SnSTe (I2₁2₁2₁) by LDA (remark: doubtful: it relaxed to a cell whose proportions differ from the given one's by over 8%) -> volume 30.4 Å³ per atom